{"compound": "fluorinated (-111) facet of m-HfO2 (θ_F = 18.3 nm⁻²)", "system": "surface Hf atom (bonded to 3 O and 4 F, and to O of the adsorbate; 2.1 Å below the adsorbate-free surface's top heavy atom) beside intact adsorbed acetone, coverage 0.76 per nm²", "method": "HSE06 ΔSCF on r2SCAN+rVV10 geometries", "remark": "its lab check passed, but had no case like this; the surface is metastable, as it has a lower form; a bond of the surface opens; less sure for a transition metal in a compound", "ΔEB(Hf 4f7/2) relative to the substrate line [eV]": 1.03}